According to r2SCAN+U, monoclinic CoMnO6Sc2 (space group #14) has an energy above hull of 33 meV/atom and a density of 4.97 g/cm³.